alpha-silicon nitride / r2SCAN meta-GGA / mean electronic relative permittivity 4.048 [experiment: Si3N4 (amorphous): electronic permittivity 3.8]
ordered BaZr0.5Ti0.5O3 in Fm-3m, #225 / GGA-PBE / mean electronic relative permittivity 5.634 / long-wavelength refractive index (mean over directions) 2.374 / birefringence (extraordinary less ordinary index) 0.000